Within PET-OMat-S (machine-learned potential), Au2In3Sn in P-4m2, No. 115 is found to have a lowest optical phonon at the zone centre (negative if imaginary) of 46.61 cm⁻¹.